DFT results

Antisite magnesium on the molybdenum sublattice (MgMo) in hexagonal Mg₂Mo₃O₈ (space group P6₃mc) (in the growth that favours it most) was studied in r²SCAN with HSE06 band edges (remark: further charges may be stable), where its ΔH_f (E_F = E_VBM + E_g/2) equals 1.39 eV.
Within r²SCAN, a random solid solution of Ge₀.₇₅Ru₀.₂₅O₂ (space group P4₂/mnm) is found to have a V/N of 9.7 Å³/atom.
Within r²SCAN, wolframite-type MgWO4 (space group P2/c) is found to have a cohesive energy including spin-orbit coupling of 6.09 eV/atom.
Within r²SCAN, the (001) surface plane of triclinic AgBi₃O₂(PO₄)₂ (space group P1) (Ag termination above O and, on the other side, O termination above BiO) is found to have an average surface formation energy of 0.61 J/m², a bulk CBM minus lowest unoccupied surface-state energy of 0.41 eV and an average isotropic surface stress (positive = tensile) of -0.2 N/m.